DFT results

polar orthorhombic (space group No. 29) Hf0.5Zr0.5O2 co-substituted with La (6.25% of cation sites) and Sc (6.25% of cation sites) plus compensating O-site vacancies (3.12% of O sites), 0 GPa, Hf14Zr14La2Sc2O62 quasirandom supercell, single configuration, single domain, 1-axis on the long axis, 3-axis on the polarization vector as defined from cubic fluorite / hybrid DFT (HSE06) (remark: not checked against measurements; the polar phase is strongly distorted) / 33 component of the piezoelectric stress tensor e -0.54 C m⁻² / 31 component of the piezoelectric stress tensor e -0.23 C m⁻² / 32 component of the piezoelectric stress tensor e -0.86 C m⁻² / 15 component of the piezoelectric stress tensor e 0.14 C m⁻² / 24 component of the piezoelectric stress tensor e 0.71 C m⁻²
(Ca, Zr)-codoped w-Al0.75Sc0.25N with Ca on 2.08% and Zr on 2.08% of cation sites, unstressed single-domain crystal, disorder represented by a single Al34Sc12ZrCaN48 quasirandom cell / DFT (PBEsol) (remark: not checked against measurements) / 33 component of the piezoelectric stress tensor e 2.35 C m⁻² / 31 component of the piezoelectric stress tensor e -0.72 C m⁻² / 15 component of the piezoelectric stress tensor e -0.30 C m⁻² / piezoelectric modulus e31,f of a laterally clamped film -2.10 C m⁻²
w-AlN:B with B at 8.33% of cation sites, (0001)-oriented film at +2% biaxial strain, single Al44B4N48 special quasirandom structure, monodomain / DFT (r2SCAN) (remark: not checked against measurements) / 33 component of the piezoelectric stress tensor e 1.82 C m⁻² / 31 component of the piezoelectric stress tensor e -0.40 C m⁻² / 15 component of the piezoelectric stress tensor e -0.04 C m⁻² / piezoelectric modulus e31,f of a laterally clamped film -0.98 C m⁻²
w-AlN:La with La at 8.33% of cation sites, unstressed single-domain crystal, disorder represented by a single Al44La4N48 quasirandom cell / r2SCAN+rVV10 (remark: not checked against measurements) / 33 component of the piezoelectric stress tensor e 1.50 C m⁻² / 31 component of the piezoelectric stress tensor e -0.59 C m⁻² / 15 component of the piezoelectric stress tensor e -0.44 C m⁻² / piezoelectric modulus e31,f of a laterally clamped film -1.07 C m⁻²
wurtzite ZnO with Be on 41.7% of the cation sites, stress-free, one quasi-random Zn28Be20O48 cell, single domain / r2SCAN+rVV10 (remark: not checked against measurements) / 33 component of the piezoelectric stress tensor e 0.86 C m⁻² / 31 component of the piezoelectric stress tensor e -0.53 C m⁻² / 15 component of the piezoelectric stress tensor e -0.36 C m⁻² / piezoelectric modulus e31,f of a laterally clamped film -0.90 C m⁻²
Pca2₁ ZrO2 with 12.5% Sb on cation sites, compensated by vacancies on 3.12% of O sites, 0 GPa, Zr28Sb4O62 quasirandom supercell, single configuration, single domain, 1-axis on the long axis, 3-axis on the polarization vector as defined from cubic fluorite / DFT (LDA) (remark: not checked against measurements; functionals disagree widely) / 33 component of the piezoelectric stress tensor e -1.70 C m⁻²
w-AlN:In with In at 4.17% of cation sites, unstressed single-domain crystal, disorder represented by a single Al46In2N48 quasirandom cell / hybrid DFT (HSE06) (remark: not checked against measurements) / 33 component of the piezoelectric stress tensor e 1.49 C m⁻² / 31 component of the piezoelectric stress tensor e -0.60 C m⁻² / 15 component of the piezoelectric stress tensor e -0.33 C m⁻² / piezoelectric modulus e31,f of a laterally clamped film -1.03 C m⁻²
polar orthorhombic (space group No. 29) HfO2 co-substituted with La (6.25% of cation sites) and Al (6.25% of cation sites) plus compensating O-site vacancies (3.12% of O sites), 0 GPa, Hf28La2Al2O62 quasirandom supercell, single configuration, single domain, 1-axis on the long axis, 3-axis on the polarization vector as defined from cubic fluorite / hybrid DFT (HSE06) (remark: not checked against measurements; the polar phase is strongly distorted) / 33 component of the piezoelectric stress tensor e -1.66 C m⁻² / 31 component of the piezoelectric stress tensor e -1.96 C m⁻² / 32 component of the piezoelectric stress tensor e -1.60 C m⁻² / 15 component of the piezoelectric stress tensor e -0.25 C m⁻² / 24 component of the piezoelectric stress tensor e 0.65 C m⁻²
wurtzite Al0.75Sc0.25N with Be on 2.08% of the cation sites and O on 2.08% of the anion sites, unstressed single-domain crystal, disorder represented by a single Al35Sc12BeN47O quasirandom cell / DFT (r2SCAN) (remark: not checked against measurements) / 33 component of the piezoelectric stress tensor e 2.19 C m⁻² / 31 component of the piezoelectric stress tensor e -0.67 C m⁻² / 15 component of the piezoelectric stress tensor e -0.24 C m⁻² / piezoelectric modulus e31,f of a laterally clamped film -1.79 C m⁻²
polar orthorhombic (Pca21) HfO2 with Sn on 6.25% of the cation sites, stress-free, one quasi-random Hf30Sn2O64 cell, single domain, axis 1 the long one and 3 along the polarization as counted from fluorite / DFT (LDA) (remark: not checked against measurements) / 33 component of the piezoelectric stress tensor e -1.59 C m⁻² / 31 component of the piezoelectric stress tensor e -1.54 C m⁻² / 32 component of the piezoelectric stress tensor e -1.41 C m⁻² / 15 component of the piezoelectric stress tensor e -0.21 C m⁻² / 24 component of the piezoelectric stress tensor e 0.64 C m⁻²
wurtzite GaN with Mg on 16.7% of the cation sites and Hf on 16.7% of the cation sites, (0001) film at +2% biaxial strain, one quasi-random Ga32Mg8Hf8N48 cell, single domain / DFT (r2SCAN) (remark: not checked against measurements) / 33 component of the piezoelectric stress tensor e 2.19 C m⁻² / 31 component of the piezoelectric stress tensor e -0.33 C m⁻² / 15 component of the piezoelectric stress tensor e -0.13 C m⁻² / piezoelectric modulus e31,f of a laterally clamped film -1.40 C m⁻²
polar orthorhombic (Pca21) ZrO2 with Ce on 12.5% of the cation sites, (111) film at +2% biaxial strain, one quasi-random Zr28Ce4O64 cell, single domain, axis 1 the long one and 3 along the polarization as counted from fluorite / DFT (r2SCAN) (remark: not checked against measurements) / 33 component of the piezoelectric stress tensor e -1.60 C m⁻² / 31 component of the piezoelectric stress tensor e -2.98 C m⁻² / 32 component of the piezoelectric stress tensor e -2.11 C m⁻² / 15 component of the piezoelectric stress tensor e -0.41 C m⁻² / 24 component of the piezoelectric stress tensor e 0.71 C m⁻²
(Mg, Zr)-codoped wurtzite AlN (12.5% and 12.5% of cation sites, respectively) with alternating doped and undoped basal planes, monodomain state, Al36Mg6Zr6N48 cell at its equilibrium lattice parameters / DFT (r2SCAN) (remark: not checked against measurements) / 33 component of the piezoelectric stress tensor e 1.72 C m⁻² / 31 component of the piezoelectric stress tensor e -0.59 C m⁻² / 15 component of the piezoelectric stress tensor e -0.36 C m⁻² / piezoelectric modulus e31,f of a laterally clamped film -1.27 C m⁻²
Pca2₁ HfO2 with 6.25% La on cation sites, compensated by vacancies on 1.56% of O sites, film orientation (001), biaxial strain -3%, alloy model: one Hf30La2O63 SQS, domain state: single, tensor axes: 1 = long axis, 3 = P direction from the fluorite reference / DFT (PBEsol) (remark: not checked against measurements; functionals disagree widely) / 33 component of the piezoelectric stress tensor e -0.25 C m⁻²
Pca2₁ HfO2 with 6.25% Y on cation sites, compensated by vacancies on 1.56% of O sites, film orientation (111), biaxial strain -2%, alloy model: one Hf30Y2O63 SQS, domain state: single, tensor axes: 1 = long axis, 3 = P direction from the fluorite reference / DFT (PBEsol) (remark: not checked against measurements) / 33 component of the piezoelectric stress tensor e -1.54 C m⁻² / 31 component of the piezoelectric stress tensor e -0.91 C m⁻² / 32 component of the piezoelectric stress tensor e -1.39 C m⁻² / 15 component of the piezoelectric stress tensor e -0.09 C m⁻² / 24 component of the piezoelectric stress tensor e 0.73 C m⁻²
polar orthorhombic (Pca21) HfO2, (111) film at -2% biaxial strain, single domain, axis 1 the long one and 3 along the polarization as counted from fluorite / DFT (PBEsol) (remark: not checked against measurements) / 33 component of the piezoelectric stress tensor e -1.67 C m⁻² / 31 component of the piezoelectric stress tensor e -1.18 C m⁻² / 32 component of the piezoelectric stress tensor e -1.47 C m⁻² / 15 component of the piezoelectric stress tensor e -0.14 C m⁻² / 24 component of the piezoelectric stress tensor e 0.73 C m⁻²
germanium-doped Hf0.5Zr0.5O2 in the polar Pca2_1 phase, Ge on 6.25% of cation sites, film orientation (001), biaxial strain -3%, alloy model: one Hf15Zr15Ge2O64 SQS, domain state: single, tensor axes: 1 = long axis, 3 = P direction from the fluorite reference / DFT (LDA) (remark: not checked against measurements; functionals disagree widely) / 33 component of the piezoelectric stress tensor e -0.81 C m⁻²
cation-codoped polar orthorhombic ZrO2 containing Y (12.5% of cation sites) and Mo (6.25% of cation sites), 0 GPa, Zr26Y4Mo2O64 quasirandom supercell, single configuration, single domain, 1-axis on the long axis, 3-axis on the polarization vector as defined from cubic fluorite / DFT (PBEsol) (remark: not checked against measurements) / 33 component of the piezoelectric stress tensor e -1.82 C m⁻² / 31 component of the piezoelectric stress tensor e -2.03 C m⁻² / 32 component of the piezoelectric stress tensor e -1.92 C m⁻² / 15 component of the piezoelectric stress tensor e -0.31 C m⁻² / 24 component of the piezoelectric stress tensor e 0.75 C m⁻²
Pca2_1 Hf0.5Zr0.5O2:V with 12.5% V and 3.12% charge-compensating vacancies, both on the cation sublattice, 0 GPa, Zr14Hf13V4O64 quasirandom supercell, single configuration, single domain, 1-axis on the long axis, 3-axis on the polarization vector as defined from cubic fluorite / DFT (LDA) (remark: not checked against measurements) / 33 component of the piezoelectric stress tensor e -2.03 C m⁻² / 31 component of the piezoelectric stress tensor e -3.09 C m⁻² / 32 component of the piezoelectric stress tensor e -2.74 C m⁻² / 15 component of the piezoelectric stress tensor e -0.40 C m⁻² / 24 component of the piezoelectric stress tensor e 0.16 C m⁻²
cerium-doped Hf0.5Zr0.5O2 in the polar Pca2_1 phase, Ce on 6.25% of cation sites, film orientation (111), biaxial strain +1%, alloy model: one Hf15Zr15Ce2O64 SQS, domain state: single, tensor axes: 1 = long axis, 3 = P direction from the fluorite reference / DFT (LDA) (remark: not checked against measurements) / 33 component of the piezoelectric stress tensor e -1.52 C m⁻² / 31 component of the piezoelectric stress tensor e -1.36 C m⁻² / 32 component of the piezoelectric stress tensor e -1.51 C m⁻² / 15 component of the piezoelectric stress tensor e -0.16 C m⁻² / 24 component of the piezoelectric stress tensor e 0.76 C m⁻²
Pca2₁ Hf0.75Zr0.25O2 with 6.25% La on cation sites, compensated by vacancies on 1.56% of O sites, 0 GPa, Hf23Zr7La2O63 quasirandom supercell, single configuration, single domain, 1-axis on the long axis, 3-axis on the polarization vector as defined from cubic fluorite / DFT (r2SCAN) (remark: not checked against measurements) / 33 component of the piezoelectric stress tensor e -1.35 C m⁻² / 31 component of the piezoelectric stress tensor e -1.84 C m⁻² / 32 component of the piezoelectric stress tensor e -1.60 C m⁻² / 15 component of the piezoelectric stress tensor e -0.36 C m⁻² / 24 component of the piezoelectric stress tensor e 0.60 C m⁻²
w-GaN:Sc with Sc at 33.3% of cation sites, (0001)-oriented film at 0% biaxial strain, single Ga32Sc16N48 special quasirandom structure, monodomain / DFT (PBEsol) (remark: not checked against measurements) / 33 component of the piezoelectric stress tensor e 1.71 C m⁻² / 31 component of the piezoelectric stress tensor e -0.54 C m⁻² / 15 component of the piezoelectric stress tensor e -0.25 C m⁻² / piezoelectric modulus e31,f of a laterally clamped film -1.46 C m⁻²
cation-codoped polar orthorhombic ZrO2 containing Ca (6.25% of cation sites) and W (6.25% of cation sites), 0 GPa, Zr28Ca2W2O64 quasirandom supercell, single configuration, single domain, 1-axis on the long axis, 3-axis on the polarization vector as defined from cubic fluorite / DFT (PBEsol) (remark: not checked against measurements) / 33 component of the piezoelectric stress tensor e -1.64 C m⁻² / 31 component of the piezoelectric stress tensor e -1.90 C m⁻² / 32 component of the piezoelectric stress tensor e -1.78 C m⁻² / 15 component of the piezoelectric stress tensor e -0.27 C m⁻² / 24 component of the piezoelectric stress tensor e 0.79 C m⁻²
(Zn, Zr)-codoped w-GaN with Zn on 4.17% and Zr on 4.17% of cation sites, unstressed single-domain crystal, disorder represented by a single Ga44Zn2Zr2N48 quasirandom cell / DFT (LDA) (remark: not checked against measurements) / 33 component of the piezoelectric stress tensor e 0.94 C m⁻² / 31 component of the piezoelectric stress tensor e -0.48 C m⁻² / 15 component of the piezoelectric stress tensor e -0.32 C m⁻² / piezoelectric modulus e31,f of a laterally clamped film -0.75 C m⁻²